First-principles data

- PbHgO2 (space group R-3m), on the lattice of BaHgO2: r2SCAN softest optical mode frequency at q = 0 (negative if unstable) -52.72 1/cm
- Pd (space group Fm-3m), at 4 GPa: PBEsol near-Fermi-level density of states (DOS, window half-width ≈ 0.2 eV) 2.091 states/eV per atom, mean Fermi velocity ⟨v_F⟩ 3.037 10⁵ m/s, polarization-averaged intraband plasma energy 7.609 eV, directionally averaged resistivity–mean free path product 3.999 10⁻¹⁶ Ω m² [observed: Pd (Fm-3m) at ambient pressure: plasma energy = 6.5 eV (crystalline, Drude range up to 0.16 eV, damping 0.16 eV, optical)]
- hexagonal W₂BSi (space group P-6m2): PBEsol calculated density 13.13 g/cm³, avg. NN distance r_NN 2.330 Å, unit-cell edge length a 2.959 Å, c-axis length 6.780 Å, average nearest-neighbor distance at the 6-coordinate B site 2.249 Å
- Hf (space group Fm-3m): PET-OMAD-S (machine-learned potential) incompressibility 110 GPa [observed: Hf (P63/mmc): bulk modulus = 108.85 GPa (298 K)]